Relaxed structures from a DFT study of Nb at the Σ5 (210)[001] symmetric tilt grain boundary in fcc Cu

They can include metastable forms and reference structures, such as a clean host or a free molecule. Learned potentials proposed many of the starting structures, and made any amorphous part.

A periodic cell (Cu179Nb), relaxed in r2SCAN with the first 30 atoms held:
180
Lattice="10.727 0 0 3.5757 7.9954 0 0 0 24.6857" pbc="T T T"
Cu 2.682 3.903 0
Cu 6.257 3.903 0
Cu 9.833 3.903 0
Cu 4.47 7.901 0
Cu 8.045 7.901 0
Cu 11.621 7.901 0
Cu 4.47 2.358 1.133
Cu 8.045 2.358 1.133
Cu 11.621 2.358 1.133
Cu 6.257 6.355 1.133
Cu 9.833 6.355 1.133
Cu 13.409 6.355 1.133
Cu 2.682 0.771 1.672
Cu 6.257 0.771 1.672
Cu 9.833 0.771 1.672
Cu 4.47 4.769 1.672
Cu 8.045 4.769 1.672
Cu 11.621 4.769 1.672
Cu 2.682 0.771 23.013
Cu 6.257 0.771 23.013
Cu 9.833 0.771 23.013
Cu 4.47 4.769 23.013
Cu 8.045 4.769 23.013
Cu 11.621 4.769 23.013
Cu 4.47 2.358 23.553
Cu 8.045 2.358 23.553
Cu 11.621 2.358 23.553
Cu 6.257 6.355 23.553
Cu 9.833 6.355 23.553
Cu 13.409 6.355 23.553
Cu 2.681 3.186 2.559
Cu 6.26 3.188 2.56
Cu 9.833 3.186 2.563
Cu 4.467 7.181 2.559
Cu 8.046 7.185 2.562
Cu 11.622 7.182 2.559
Cu 0.889 1.532 3.395
Cu 4.472 1.537 3.395
Cu 8.048 1.535 3.396
Cu 2.679 5.528 3.4
Cu 6.26 5.53 3.401
Cu 9.832 5.531 3.398
Cu 6.251 7.934 4.146
Cu 9.842 7.934 4.149
Cu 4.469 3.938 4.153
Cu 8.049 3.937 4.158
Cu 11.617 3.935 4.155
Cu 13.406 7.932 4.151
Cu 2.675 2.33 4.953
Cu 6.264 2.329 4.958
Cu 9.832 2.324 4.968
Cu 4.465 6.319 4.961
Cu 8.049 6.325 4.964
Cu 11.621 6.317 4.962
Cu 4.471 0.712 5.745
Cu 0.883 0.71 5.768
Cu 8.052 0.707 5.774
Cu 2.675 4.7 5.782
Cu 6.263 4.701 5.775
Cu 9.835 4.699 5.783
Cu 4.47 3.101 6.545
Cu 6.249 7.09 6.532
Cu 9.843 7.091 6.543
Cu 13.405 7.089 6.548
Cu 8.055 3.091 6.565
Cu 11.608 3.092 6.566
Cu 2.681 1.486 7.328
Cu 6.261 1.485 7.338
Cu 9.826 1.477 7.377
Cu 4.474 5.465 7.361
Cu 8.052 5.463 7.359
Cu 11.609 5.468 7.372
Cu 8.045 7.858 8.105
Cu 9.829 3.848 8.234
Cu 2.664 3.854 8.186
Cu 6.278 3.859 8.184
Cu 4.47 7.872 8.152
Cu 11.617 7.86 8.178
Cu 4.472 2.294 8.904
Cu 6.267 6.269 8.899
Cu 9.819 6.269 8.918
Cu 13.413 6.252 8.898
Cu 8.049 2.268 8.965
Cu 11.612 2.271 8.959
Cu 2.741 0.63 9.681
Cu 6.188 0.62 9.698
Cu 9.834 0.589 9.768
Cu 4.486 4.609 9.761
Cu 8.051 4.638 9.792
Cu 11.598 4.626 9.804
Cu 4.492 7.021 10.592
Cu 11.621 6.993 10.642
Cu 8.023 7.095 10.629
Cu 2.651 3.089 10.708
Cu 6.298 3.086 10.724
Nb 9.818 2.941 11.089
Cu 1.05 1.313 11.159
Cu 7.89 1.284 11.162
Cu 4.461 1.527 11.176
Cu 2.723 5.499 11.182
Cu 6.25 5.52 11.197
Cu 9.798 5.554 11.216
Cu 2.757 0.009 12.345
Cu 6.15 0.026 12.348
Cu 9.849 0.127 12.308
Cu 4.476 4.065 12.341
Cu 7.955 4.243 12.439
Cu 11.695 4.269 12.421
Cu 4.456 1.702 13.448
Cu 0.857 1.832 13.366
Cu 8.081 1.819 13.367
Cu 6.19 5.733 13.48
Cu 2.739 5.771 13.452
Cu 9.83 5.752 13.486
Cu 2.697 3.331 14.032
Cu 6.228 3.307 14.044
Cu 9.833 3.381 14.012
Cu 11.637 7.345 13.977
Cu 4.468 7.384 14.019
Cu 8.019 7.293 14.084
Cu 2.653 0.901 14.877
Cu 6.28 0.874 14.859
Cu 9.828 0.911 14.861
Cu 4.457 4.877 14.925
Cu 8.015 4.887 14.927
Cu 11.649 4.91 14.912
Cu 4.465 2.492 15.73
Cu 8.042 2.505 15.708
Cu 11.616 2.518 15.709
Cu 13.416 6.526 15.731
Cu 6.23 6.515 15.754
Cu 9.841 6.51 15.75
Cu 0.881 0.099 16.49
Cu 4.463 0.085 16.497
Cu 8.053 0.088 16.475
Cu 2.681 4.078 16.504
Cu 6.246 4.074 16.508
Cu 9.832 4.085 16.492
Cu 2.673 1.67 17.299
Cu 6.26 1.662 17.288
Cu 9.83 1.678 17.288
Cu 4.46 5.673 17.318
Cu 8.04 5.674 17.312
Cu 11.627 5.671 17.31
Cu 4.468 3.255 18.12
Cu 8.043 3.261 18.11
Cu 11.617 3.262 18.115
Cu 6.248 7.267 18.127
Cu 9.838 7.263 18.121
Cu 13.405 7.266 18.122
Cu 4.469 0.849 18.895
Cu 0.887 0.851 18.896
Cu 8.046 0.85 18.89
Cu 2.68 4.844 18.903
Cu 6.255 4.847 18.899
Cu 9.831 4.848 18.897
Cu 2.678 2.439 19.711
Cu 6.259 2.438 19.706
Cu 9.831 2.441 19.707
Cu 4.466 6.441 19.719
Cu 8.044 6.442 19.712
Cu 11.621 6.438 19.717
Cu 2.681 0.032 20.529
Cu 6.258 0.029 20.527
Cu 9.83 0.029 20.528
Cu 4.47 4.024 20.527
Cu 8.045 4.025 20.522
Cu 11.618 4.025 20.525
Cu 0.891 1.598 21.278
Cu 4.471 1.597 21.278
Cu 8.045 1.598 21.277
Cu 2.681 5.594 21.28
Cu 6.258 5.597 21.278
Cu 9.831 5.596 21.278
Cu 2.681 3.222 22.123
Cu 6.258 3.222 22.121
Cu 9.832 3.223 22.122
Cu 4.469 7.222 22.126
Cu 8.045 7.22 22.124
Cu 11.621 7.221 22.126

A periodic cell (Cu179Nb), relaxed in r2SCAN with the first 30 atoms held:
180
Lattice="10.727 0 0 3.5757 7.9954 0 0 0 24.6857" pbc="T T T"
Cu 2.682 3.903 0
Cu 6.257 3.903 0
Cu 9.833 3.903 0
Cu 4.47 7.901 0
Cu 8.045 7.901 0
Cu 11.621 7.901 0
Cu 4.47 2.358 1.133
Cu 8.045 2.358 1.133
Cu 11.621 2.358 1.133
Cu 6.257 6.355 1.133
Cu 9.833 6.355 1.133
Cu 13.409 6.355 1.133
Cu 2.682 0.771 1.672
Cu 6.257 0.771 1.672
Cu 9.833 0.771 1.672
Cu 4.47 4.769 1.672
Cu 8.045 4.769 1.672
Cu 11.621 4.769 1.672
Cu 2.682 0.771 23.013
Cu 6.257 0.771 23.013
Cu 9.833 0.771 23.013
Cu 4.47 4.769 23.013
Cu 8.045 4.769 23.013
Cu 11.621 4.769 23.013
Cu 4.47 2.358 23.553
Cu 8.045 2.358 23.553
Cu 11.621 2.358 23.553
Cu 6.257 6.355 23.553
Cu 9.833 6.355 23.553
Cu 13.409 6.355 23.553
Cu 2.682 3.205 2.554
Cu 6.258 3.205 2.555
Cu 9.833 3.205 2.556
Cu 4.47 7.199 2.556
Cu 8.046 7.201 2.558
Cu 11.622 7.201 2.556
Cu 0.893 1.561 3.394
Cu 4.472 1.564 3.396
Cu 8.045 1.564 3.396
Cu 2.681 5.56 3.399
Cu 6.256 5.561 3.4
Cu 9.835 5.562 3.399
Cu 4.47 3.977 4.149
Cu 8.043 3.979 4.146
Cu 11.621 3.977 4.148
Cu 6.256 7.975 4.148
Cu 9.835 7.975 4.147
Cu 13.408 7.975 4.147
Cu 2.681 2.379 4.946
Cu 6.258 2.382 4.956
Cu 9.832 2.378 4.955
Cu 4.466 6.375 4.96
Cu 8.045 6.375 4.959
Cu 11.623 6.373 4.958
Cu 0.889 0.772 5.764
Cu 4.473 0.774 5.762
Cu 8.046 0.772 5.765
Cu 2.687 4.763 5.774
Cu 6.254 4.771 5.774
Cu 9.831 4.765 5.769
Cu 4.468 3.169 6.547
Cu 8.044 3.176 6.544
Cu 11.622 3.168 6.544
Cu 6.256 7.171 6.544
Cu 9.837 7.167 6.541
Cu 13.405 7.164 6.545
Cu 2.68 1.571 7.338
Cu 11.622 5.548 7.349
Cu 6.265 1.57 7.353
Cu 9.826 1.571 7.35
Cu 4.466 5.56 7.368
Cu 8.045 5.567 7.359
Cu 4.455 7.968 8.145
Cu 8.055 7.97 8.144
Cu 2.678 3.952 8.187
Cu 6.257 3.969 8.17
Cu 9.835 3.962 8.168
Cu 11.624 7.955 8.156
Cu 4.476 2.381 8.921
Cu 8.048 2.385 8.926
Cu 11.61 2.382 8.924
Cu 6.247 6.392 8.919
Cu 9.861 6.368 8.91
Cu 13.386 6.36 8.917
Cu 6.284 0.737 9.743
Cu 9.806 0.741 9.745
Cu 2.679 0.773 9.726
Cu 8.046 4.766 9.748
Cu 4.463 4.721 9.775
Cu 11.621 4.729 9.784
Cu 6.294 3.189 10.617
Cu 9.795 3.197 10.639
Cu 4.431 7.168 10.565
Cu 8.076 7.181 10.569
Cu 2.679 3.145 10.725
Cu 11.625 7.168 10.675
Cu 0.829 1.601 11.19
Cu 4.532 1.606 11.191
Cu 8.044 1.581 11.21
Cu 2.688 5.569 11.206
Cu 6.258 5.596 11.195
Cu 9.821 5.592 11.206
Cu 6.23 0.018 12.341
Cu 9.861 0.011 12.343
Nb 2.672 0.082 12.343
Cu 4.515 4.019 12.343
Cu 8.03 4.036 12.343
Cu 11.584 4.04 12.342
Cu 0.828 1.602 13.496
Cu 4.527 1.607 13.497
Cu 8.041 1.584 13.475
Cu 2.686 5.571 13.477
Cu 6.254 5.596 13.488
Cu 9.822 5.594 13.479
Cu 2.678 3.148 13.964
Cu 9.794 3.199 14.045
Cu 11.623 7.17 14.009
Cu 6.29 3.188 14.069
Cu 4.428 7.171 14.119
Cu 8.075 7.178 14.115
Cu 6.281 0.737 14.942
Cu 9.804 0.743 14.94
Cu 4.461 4.723 14.912
Cu 11.62 4.73 14.9
Cu 8.045 4.766 14.935
Cu 2.678 0.772 14.962
Cu 4.474 2.384 15.766
Cu 8.045 2.387 15.759
Cu 11.608 2.385 15.762
Cu 6.247 6.391 15.767
Cu 9.86 6.37 15.775
Cu 13.383 6.361 15.767
Cu 2.675 3.953 16.5
Cu 6.256 3.969 16.515
Cu 9.834 3.963 16.516
Cu 4.452 7.97 16.54
Cu 8.053 7.97 16.54
Cu 11.622 7.955 16.527
Cu 2.679 1.572 17.347
Cu 6.264 1.571 17.332
Cu 9.823 1.572 17.335
Cu 11.621 5.548 17.336
Cu 4.464 5.562 17.317
Cu 8.044 5.568 17.325
Cu 4.468 3.17 18.138
Cu 8.044 3.177 18.141
Cu 11.62 3.169 18.142
Cu 6.254 7.173 18.14
Cu 9.836 7.168 18.144
Cu 13.404 7.165 18.141
Cu 0.889 0.772 18.922
Cu 4.471 0.774 18.922
Cu 8.045 0.772 18.919
Cu 2.686 4.762 18.913
Cu 6.253 4.772 18.91
Cu 9.829 4.766 18.916
Cu 2.68 2.38 19.739
Cu 6.259 2.382 19.728
Cu 9.831 2.378 19.731
Cu 4.466 6.375 19.725
Cu 8.045 6.375 19.725
Cu 11.621 6.373 19.727
Cu 4.471 3.978 20.537
Cu 8.043 3.979 20.539
Cu 11.62 3.977 20.538
Cu 6.257 7.975 20.538
Cu 9.833 7.976 20.538
Cu 13.408 7.974 20.539
Cu 0.893 1.561 21.291
Cu 4.472 1.563 21.289
Cu 8.044 1.563 21.29
Cu 2.681 5.559 21.287
Cu 6.257 5.561 21.285
Cu 9.834 5.562 21.287
Cu 2.682 3.205 22.132
Cu 6.257 3.204 22.13
Cu 9.832 3.205 22.129
Cu 4.469 7.2 22.128
Cu 8.044 7.201 22.129
Cu 11.621 7.2 22.129

A periodic cell (Cu180Nb), relaxed in r2SCAN with the first 30 atoms held:
181
Lattice="10.727 0 0 3.5757 7.9954 0 0 0 24.6857" pbc="T T T"
Cu 2.682 3.903 0
Cu 6.257 3.903 0
Cu 9.833 3.903 0
Cu 4.47 7.901 0
Cu 8.045 7.901 0
Cu 11.621 7.901 0
Cu 4.47 2.358 1.133
Cu 8.045 2.358 1.133
Cu 11.621 2.358 1.133
Cu 6.257 6.355 1.133
Cu 9.833 6.355 1.133
Cu 13.409 6.355 1.133
Cu 2.682 0.771 1.672
Cu 6.257 0.771 1.672
Cu 9.833 0.771 1.672
Cu 4.47 4.769 1.672
Cu 8.045 4.769 1.672
Cu 11.621 4.769 1.672
Cu 2.682 0.771 23.013
Cu 6.257 0.771 23.013
Cu 9.833 0.771 23.013
Cu 4.47 4.769 23.013
Cu 8.045 4.769 23.013
Cu 11.621 4.769 23.013
Cu 4.47 2.358 23.553
Cu 8.045 2.358 23.553
Cu 11.621 2.358 23.553
Cu 6.257 6.355 23.553
Cu 9.833 6.355 23.553
Cu 13.409 6.355 23.553
Cu 2.681 3.204 2.546
Cu 6.258 3.201 2.545
Cu 9.835 3.201 2.544
Cu 4.471 7.198 2.543
Cu 8.044 7.197 2.545
Cu 11.621 7.197 2.549
Cu 0.896 1.558 3.385
Cu 4.466 1.558 3.383
Cu 8.046 1.558 3.374
Cu 6.258 5.549 3.385
Cu 9.833 5.55 3.389
Cu 2.683 5.554 3.39
Cu 4.468 3.967 4.132
Cu 8.048 3.961 4.136
Cu 11.621 3.971 4.138
Cu 6.255 7.965 4.124
Cu 9.827 7.965 4.122
Cu 13.417 7.966 4.124
Cu 2.679 2.37 4.937
Cu 6.254 2.363 4.929
Cu 9.839 2.369 4.934
Cu 4.478 6.362 4.933
Cu 8.038 6.356 4.93
Cu 11.619 6.364 4.938
Cu 0.902 0.761 5.743
Cu 4.454 0.752 5.733
Cu 8.052 0.763 5.7
Cu 6.259 4.738 5.742
Cu 9.827 4.749 5.756
Cu 2.686 4.759 5.751
Cu 4.468 3.148 6.517
Cu 8.043 3.132 6.529
Cu 11.624 3.163 6.53
Cu 6.258 7.147 6.513
Cu 9.811 7.147 6.494
Cu 13.43 7.149 6.499
Cu 6.24 1.536 7.299
Cu 2.68 1.556 7.329
Cu 9.85 1.551 7.322
Cu 4.502 5.531 7.322
Cu 8.018 5.526 7.315
Cu 11.616 5.554 7.331
Cu 11.616 7.968 8.002
Cu 2.697 3.95 8.127
Cu 6.262 3.911 8.142
Cu 9.811 3.931 8.136
Cu 4.497 7.941 8.125
Cu 8.024 7.936 8.117
Cu 13.47 6.34 8.849
Cu 4.486 2.345 8.889
Cu 8.019 2.307 8.906
Cu 11.623 2.366 8.905
Cu 6.269 6.339 8.906
Cu 9.762 6.339 8.852
Cu 2.69 0.735 9.713
Cu 6.208 0.727 9.716
Cu 9.871 0.71 9.702
Cu 4.513 4.692 9.733
Cu 8.01 4.683 9.727
Cu 11.61 4.721 9.708
Cu 11.612 7.174 10.207
Cu 2.713 3.157 10.543
Cu 9.783 3.1 10.56
Cu 4.528 7.136 10.575
Cu 7.999 7.161 10.601
Cu 6.273 3.107 10.684
Cu 8.053 1.444 11.196
Cu 0.926 1.529 11.181
Cu 4.427 1.569 11.2
Cu 6.271 5.526 11.207
Cu 9.75 5.546 11.156
Cu 2.752 5.573 11.157
Cu 9.969 0.029 12.341
Cu 6.127 0.071 12.343
Cu 8.087 3.924 12.343
Nb 11.611 3.932 12.345
Cu 4.437 3.98 12.341
Cu 11.606 6.539 12.343
Cu 6.251 7.965 12.342
Cu 8.052 1.446 13.488
Cu 0.921 1.527 13.501
Cu 4.428 1.57 13.485
Cu 6.27 5.527 13.478
Cu 9.748 5.545 13.53
Cu 2.747 5.571 13.534
Cu 6.272 3.108 14.001
Cu 9.779 3.104 14.125
Cu 2.711 3.152 14.143
Cu 4.525 7.134 14.108
Cu 7.998 7.162 14.082
Cu 11.612 7.176 14.478
Cu 2.688 0.734 14.97
Cu 6.209 0.727 14.967
Cu 9.87 0.711 14.984
Cu 4.512 4.692 14.952
Cu 8.008 4.684 14.959
Cu 11.609 4.722 14.98
Cu 4.486 2.346 15.797
Cu 8.018 2.307 15.779
Cu 11.622 2.365 15.78
Cu 6.266 6.34 15.778
Cu 9.761 6.341 15.833
Cu 13.468 6.342 15.838
Cu 6.261 3.911 16.542
Cu 9.809 3.932 16.549
Cu 2.696 3.95 16.557
Cu 4.496 7.939 16.56
Cu 8.024 7.936 16.566
Cu 11.614 7.967 16.685
Cu 6.239 1.536 17.385
Cu 2.68 1.556 17.356
Cu 9.849 1.552 17.363
Cu 4.501 5.531 17.364
Cu 8.016 5.526 17.37
Cu 11.614 5.554 17.355
Cu 4.467 3.149 18.168
Cu 8.042 3.132 18.158
Cu 11.623 3.164 18.153
Cu 6.258 7.149 18.173
Cu 9.81 7.147 18.193
Cu 13.43 7.151 18.186
Cu 0.901 0.762 18.942
Cu 6.259 4.737 18.943
Cu 9.828 4.749 18.93
Cu 2.684 4.759 18.933
Cu 4.453 0.753 18.951
Cu 8.052 0.762 18.986
Cu 2.679 2.37 19.747
Cu 11.619 6.365 19.748
Cu 6.252 2.362 19.756
Cu 9.839 2.369 19.75
Cu 4.478 6.361 19.751
Cu 8.037 6.355 19.756
Cu 11.622 3.971 20.547
Cu 4.465 3.967 20.553
Cu 8.048 3.96 20.551
Cu 6.254 7.965 20.561
Cu 9.826 7.964 20.564
Cu 13.418 7.966 20.562
Cu 0.897 1.559 21.301
Cu 4.465 1.558 21.302
Cu 8.046 1.557 21.312
Cu 6.257 5.548 21.302
Cu 9.834 5.549 21.297
Cu 2.683 5.554 21.296
Cu 2.679 3.204 22.14
Cu 6.257 3.2 22.14
Cu 9.835 3.201 22.14
Cu 4.47 7.197 22.142
Cu 8.044 7.197 22.141
Cu 11.621 7.197 22.137

A periodic cell (Cu179Nb), relaxed in r2SCAN with the first 30 atoms held:
180
Lattice="10.727 0 0 3.5757 7.9954 0 0 0 24.6857" pbc="T T T"
Cu 2.682 3.903 0
Cu 6.257 3.903 0
Cu 9.833 3.903 0
Cu 4.47 7.901 0
Cu 8.045 7.901 0
Cu 11.621 7.901 0
Cu 4.47 2.358 1.133
Cu 8.045 2.358 1.133
Cu 11.621 2.358 1.133
Cu 6.257 6.355 1.133
Cu 9.833 6.355 1.133
Cu 13.409 6.355 1.133
Cu 2.682 0.771 1.672
Cu 6.257 0.771 1.672
Cu 9.833 0.771 1.672
Cu 4.47 4.769 1.672
Cu 8.045 4.769 1.672
Cu 11.621 4.769 1.672
Cu 2.682 0.771 23.013
Cu 6.257 0.771 23.013
Cu 9.833 0.771 23.013
Cu 4.47 4.769 23.013
Cu 8.045 4.769 23.013
Cu 11.621 4.769 23.013
Cu 4.47 2.358 23.553
Cu 8.045 2.358 23.553
Cu 11.621 2.358 23.553
Cu 6.257 6.355 23.553
Cu 9.833 6.355 23.553
Cu 13.409 6.355 23.553
Cu 2.681 3.209 2.55
Cu 6.257 3.209 2.557
Cu 9.834 3.206 2.557
Cu 4.469 7.205 2.558
Cu 8.045 7.202 2.559
Cu 11.622 7.204 2.556
Cu 0.892 1.567 3.399
Cu 4.469 1.568 3.396
Cu 8.045 1.568 3.396
Cu 2.689 5.563 3.4
Cu 6.252 5.567 3.401
Cu 9.831 5.564 3.396
Cu 8.043 3.988 4.146
Cu 9.834 7.982 4.147
Cu 4.467 3.981 4.153
Cu 11.623 3.984 4.152
Cu 6.256 7.982 4.154
Cu 13.407 7.981 4.152
Cu 2.68 2.388 4.947
Cu 11.622 6.379 4.948
Cu 6.257 2.388 4.957
Cu 9.831 2.389 4.955
Cu 4.468 6.384 4.968
Cu 8.043 6.386 4.961
Cu 0.885 0.783 5.771
Cu 4.473 0.782 5.768
Cu 8.046 0.785 5.767
Cu 2.678 4.772 5.782
Cu 6.253 4.783 5.774
Cu 9.835 4.777 5.766
Cu 8.045 3.187 6.541
Cu 9.854 7.174 6.535
Cu 13.391 7.172 6.542
Cu 4.47 3.184 6.551
Cu 11.617 3.182 6.552
Cu 6.248 7.189 6.557
Cu 2.683 1.589 7.35
Cu 8.054 5.593 7.346
Cu 6.262 1.58 7.353
Cu 9.822 1.584 7.357
Cu 4.45 5.564 7.372
Cu 11.624 5.575 7.365
Cu 2.68 3.962 8.201
Cu 6.276 3.988 8.154
Cu 9.814 4.003 8.154
Cu 4.431 7.964 8.161
Cu 8.08 7.97 8.159
Cu 11.618 7.989 8.168
Cu 4.513 2.445 8.947
Cu 8.042 2.425 8.93
Cu 11.576 2.417 8.937
Cu 6.249 6.358 8.903
Cu 9.846 6.405 8.943
Cu 13.392 6.397 8.945
Cu 6.265 0.795 9.766
Cu 9.809 0.778 9.773
Cu 4.452 4.795 9.807
Cu 8.059 4.82 9.774
Cu 11.615 4.763 9.756
Nb 2.688 0.763 9.874
Cu 9.791 3.244 10.626
Cu 6.299 3.299 10.643
Cu 11.604 7.233 10.643
Cu 2.676 3.24 10.735
Cu 4.371 7.192 10.748
Cu 8.15 7.209 10.761
Cu 8.03 1.647 11.222
Cu 2.593 5.626 11.243
Cu 9.897 5.599 11.238
Cu 6.267 5.719 11.209
Cu 0.772 1.678 11.281
Cu 4.597 1.712 11.286
Cu 4.478 4.106 12.349
Cu 8.051 4.065 12.346
Cu 2.68 0.04 12.436
Cu 6.302 0.054 12.389
Cu 9.783 0.061 12.385
Cu 11.602 4.027 12.381
Cu 4.449 1.547 13.529
Cu 0.908 1.553 13.532
Cu 8.044 1.584 13.493
Cu 2.673 5.571 13.501
Cu 6.264 5.561 13.483
Cu 9.833 5.569 13.499
Cu 2.687 3.16 14.03
Cu 6.245 3.153 14.001
Cu 9.834 3.15 14.028
Cu 4.461 7.145 14.054
Cu 8.052 7.145 14.056
Cu 11.617 7.16 14.058
Cu 6.262 0.736 14.934
Cu 9.824 0.728 14.935
Cu 4.47 4.72 14.917
Cu 8.042 4.714 14.918
Cu 11.618 4.718 14.93
Cu 2.679 0.723 14.973
Cu 4.471 2.372 15.774
Cu 8.04 2.369 15.764
Cu 11.619 2.369 15.78
Cu 6.255 6.359 15.757
Cu 9.835 6.365 15.767
Cu 13.404 6.364 15.768
Cu 6.257 3.949 16.51
Cu 2.683 3.95 16.515
Cu 9.828 3.95 16.515
Cu 4.461 7.946 16.528
Cu 8.052 7.947 16.523
Cu 11.619 7.95 16.528
Cu 2.683 1.559 17.343
Cu 6.256 1.555 17.335
Cu 9.829 1.557 17.332
Cu 4.469 5.549 17.325
Cu 8.044 5.551 17.324
Cu 11.619 5.55 17.329
Cu 4.471 3.163 18.144
Cu 8.043 3.163 18.14
Cu 11.619 3.165 18.143
Cu 6.257 7.159 18.135
Cu 9.833 7.157 18.144
Cu 13.406 7.159 18.144
Cu 0.892 0.764 18.917
Cu 4.469 0.762 18.918
Cu 8.045 0.763 18.92
Cu 2.681 4.76 18.914
Cu 6.257 4.76 18.912
Cu 9.83 4.76 18.914
Cu 2.681 2.374 19.732
Cu 6.258 2.371 19.73
Cu 9.832 2.372 19.729
Cu 4.471 6.368 19.726
Cu 8.044 6.368 19.727
Cu 11.619 6.367 19.729
Cu 4.471 3.973 20.537
Cu 8.045 3.972 20.537
Cu 11.62 3.973 20.539
Cu 6.257 7.97 20.536
Cu 9.832 7.97 20.537
Cu 13.408 7.97 20.538
Cu 0.894 1.558 21.289
Cu 4.47 1.558 21.288
Cu 8.045 1.558 21.29
Cu 2.683 5.555 21.288
Cu 6.259 5.556 21.287
Cu 9.832 5.555 21.288
Cu 2.683 3.201 22.129
Cu 6.258 3.202 22.128
Cu 9.832 3.2 22.128
Cu 4.47 7.198 22.127
Cu 8.045 7.198 22.128
Cu 11.621 7.198 22.128

A periodic cell (Cu179Nb), relaxed in r2SCAN with the first 30 atoms held:
180
Lattice="10.727 0 0 3.5757 7.9954 0 0 0 24.6857" pbc="T T T"
Cu 2.682 3.903 0
Cu 6.257 3.903 0
Cu 9.833 3.903 0
Cu 4.47 7.901 0
Cu 8.045 7.901 0
Cu 11.621 7.901 0
Cu 4.47 2.358 1.133
Cu 8.045 2.358 1.133
Cu 11.621 2.358 1.133
Cu 6.257 6.355 1.133
Cu 9.833 6.355 1.133
Cu 13.409 6.355 1.133
Cu 2.682 0.771 1.672
Cu 6.257 0.771 1.672
Cu 9.833 0.771 1.672
Cu 4.47 4.769 1.672
Cu 8.045 4.769 1.672
Cu 11.621 4.769 1.672
Cu 2.682 0.771 23.013
Cu 6.257 0.771 23.013
Cu 9.833 0.771 23.013
Cu 4.47 4.769 23.013
Cu 8.045 4.769 23.013
Cu 11.621 4.769 23.013
Cu 4.47 2.358 23.553
Cu 8.045 2.358 23.553
Cu 11.621 2.358 23.553
Cu 6.257 6.355 23.553
Cu 9.833 6.355 23.553
Cu 13.409 6.355 23.553
Cu 2.686 3.198 2.555
Cu 6.257 3.199 2.554
Cu 9.829 3.196 2.557
Cu 4.469 7.199 2.561
Cu 8.04 7.194 2.553
Cu 11.628 7.192 2.556
Cu 8.041 1.55 3.398
Cu 0.894 1.555 3.4
Cu 4.473 1.554 3.396
Cu 2.686 5.553 3.398
Cu 6.256 5.558 3.397
Cu 9.829 5.552 3.396
Cu 4.476 3.969 4.148
Cu 8.038 3.967 4.143
Cu 11.621 3.974 4.119
Cu 9.832 7.952 4.132
Cu 6.257 7.969 4.154
Cu 13.41 7.963 4.158
Cu 2.692 2.369 4.948
Cu 9.818 2.364 4.948
Cu 6.26 2.365 4.96
Cu 4.473 6.368 4.963
Cu 8.044 6.359 4.958
Cu 11.617 6.356 4.964
Cu 4.503 0.745 5.754
Cu 8.015 0.737 5.76
Cu 0.887 0.767 5.783
Cu 2.69 4.762 5.761
Cu 6.262 4.754 5.773
Cu 9.82 4.756 5.759
Cu 4.485 3.147 6.545
Cu 8.031 3.153 6.55
Cu 11.619 3.177 6.488
Cu 6.266 7.164 6.541
Cu 9.831 7.147 6.562
Cu 13.399 7.141 6.553
Cu 2.729 1.537 7.326
Cu 9.783 1.528 7.329
Cu 4.501 5.543 7.348
Cu 6.257 1.55 7.382
Cu 11.612 5.538 7.373
Cu 8.023 5.567 7.359
Cu 6.26 3.945 8.19
Cu 2.728 4 8.151
Cu 9.781 3.998 8.153
Cu 4.474 7.896 8.165
Cu 8.047 7.946 8.187
Cu 11.61 7.938 8.193
Cu 4.448 2.374 8.947
Cu 8.064 2.371 8.949
Cu 6.267 6.353 8.944
Cu 13.41 6.369 8.938
Nb 11.619 2.376 8.955
Cu 9.818 6.384 8.956
Cu 2.711 0.696 9.816
Cu 6.251 0.747 9.789
Cu 9.799 0.687 9.819
Cu 4.467 4.736 9.79
Cu 8.043 4.735 9.792
Cu 11.618 4.813 9.797
Cu 2.69 3.189 10.741
Cu 6.251 3.18 10.668
Cu 9.821 3.174 10.741
Cu 4.479 7.159 10.665
Cu 8.061 7.161 10.702
Cu 11.585 7.185 10.724
Cu 4.475 1.595 11.229
Cu 8.027 1.606 11.232
Cu 2.685 5.609 11.225
Cu 6.259 5.584 11.226
Cu 9.818 5.567 11.236
Cu 0.894 1.52 11.308
Cu 2.695 0.041 12.378
Cu 9.818 0.042 12.377
Cu 6.246 0.057 12.366
Cu 11.625 4.037 12.368
Cu 4.489 4.072 12.374
Cu 8.011 4.058 12.38
Cu 4.474 1.615 13.495
Cu 8.032 1.608 13.497
Cu 2.68 5.605 13.491
Cu 6.254 5.625 13.496
Cu 9.829 5.601 13.495
Cu 0.892 1.616 13.556
Cu 2.693 3.201 14.039
Cu 9.818 3.197 14.04
Cu 4.463 7.203 14.035
Cu 8.053 7.199 14.042
Cu 11.611 7.19 14.032
Cu 6.251 3.206 14.053
Cu 2.692 0.766 14.931
Cu 6.255 0.765 14.93
Cu 9.817 0.761 14.929
Cu 4.471 4.771 14.928
Cu 8.036 4.767 14.927
Cu 11.62 4.755 14.916
Cu 4.469 2.405 15.769
Cu 8.04 2.405 15.768
Cu 11.619 2.414 15.789
Cu 6.256 6.404 15.767
Cu 9.831 6.398 15.762
Cu 13.406 6.398 15.762
Cu 2.684 3.983 16.52
Cu 6.254 3.985 16.524
Cu 9.827 3.986 16.516
Cu 4.468 7.982 16.516
Cu 8.046 7.98 16.521
Cu 11.617 7.976 16.517
Cu 2.682 1.583 17.331
Cu 6.257 1.582 17.33
Cu 9.829 1.582 17.327
Cu 4.468 5.583 17.329
Cu 8.043 5.582 17.329
Cu 11.62 5.577 17.322
Cu 4.47 3.188 18.144
Cu 8.044 3.188 18.143
Cu 11.618 3.19 18.146
Cu 6.257 7.185 18.143
Cu 9.832 7.183 18.14
Cu 13.406 7.183 18.139
Cu 0.893 0.785 18.914
Cu 4.47 0.785 18.915
Cu 8.044 0.784 18.914
Cu 2.682 4.784 18.914
Cu 6.257 4.784 18.917
Cu 9.832 4.781 18.915
Cu 2.681 2.39 19.728
Cu 6.257 2.389 19.728
Cu 9.832 2.388 19.728
Cu 4.469 6.388 19.728
Cu 8.046 6.387 19.728
Cu 11.619 6.385 19.724
Cu 4.469 3.988 20.538
Cu 8.045 3.987 20.539
Cu 11.621 3.987 20.538
Cu 6.258 7.985 20.538
Cu 9.833 7.985 20.536
Cu 13.408 7.984 20.537
Cu 0.894 1.568 21.288
Cu 4.469 1.57 21.288
Cu 8.046 1.568 21.287
Cu 2.681 5.567 21.287
Cu 6.259 5.567 21.288
Cu 9.833 5.566 21.287
Cu 2.681 3.208 22.13
Cu 6.258 3.207 22.129
Cu 9.833 3.207 22.129
Cu 4.47 7.205 22.128
Cu 8.046 7.205 22.128
Cu 11.62 7.204 22.126
